First-principles data

Crystal & Case & Theory & Aluminum-27 nuclear quadrupole coupling eQV_zz/h [MHz] & net spin within the atom's Voronoi cell [electrons] \\
\hline
corundum (Al2O3) & chromium substitutional on aluminum (Cr_Al), charge 0, spin 3/2, about C3 symmetry, nucleus: Al with 6 O at 1.85 to 1.97 Å, 2.8 Å from the atom with the most spin, mean of 3 alike & r²SCAN on HSE06 geometries & 1.51 & 0.002 \\